Task: estimate the r2SCAN+U result for Mn₆Ge₁₁O₂₈ [P1̄].
Answer: mean atomic volume 10.8 Å³ per atom

Q: What does r2SCAN meta-GGA give for ScGa [Cmcm]?
A: The mass per unit volume is 4.78 g/cc, the E_compound − E_competing phases is -35 meV per atom, the E_coh per atom is 4.12 eV/atom and the density of states at the Fermi energy is 0.65 per eV per atom.

Task: estimate the r2SCAN+rVV10 result for NaNi2AlO6 [P-31m].
Answer: ΔHf -1.73 eV/atom

Task: estimate the HSE06 hybrid DFT result for SrCdHf₂O₆ [Pmc2₁].
Answer: calculated Eg (direct) 4.70 eV

Task: estimate the r2SCAN meta-GGA result for Cs₂RuO₃ [P6̄2c].
Answer: maximum local moment m_max 0.87 μB, magnetization 0.00 T and ferromagnetic stabilization energy relative to the lowest competing magnetic order -1 meV per magnetic atom

Task: estimate the r2SCAN+rVV10 result for Ni₃SeO₈ [R3̄m].
Answer: mean atomic volume 10.2 Å³ per atom

Q: What does DFT (PBE) give for TlCoS₂ [R3̄m]?
A: The mass per unit volume is 7.09 g/cc, the E_coh per atom is 3.61 eV/atom and the density of states at the Fermi energy is 0.58 per eV per atom.

Q: What does r2SCAN+U give for AgMn3O6 [C2/m]?
A: The mass per unit volume is 5.24 g/cc and the E_compound − E_competing phases is 23 meV per atom.

Task: estimate the r2SCAN meta-GGA result for CaCd₂Ge₂ [I4/mmm].
Answer: mass per unit volume 5.95 g/cc, E_compound − E_competing phases 64 meV per atom, E_coh per atom 2.68 eV/atom and density of states at the Fermi energy 0.38 per eV per atom

Task: estimate the r2SCAN meta-GGA result for ordered Na₀.₅Li₁.₅RhBi [P4̄m2].
Answer: ΔHf -0.30 eV/atom

Q: What does r2SCAN+U+rVV10 give for Li2MoBr6 [R-3]?
A: The ΔHf is -1.14 eV/atom.

Task: estimate the DFT (PBEsol) result for Er₂Rh₃Zn [P3̄m1].
Answer: mass per unit volume 11.73 g/cc and density of states at the Fermi energy 0.25 per eV per atom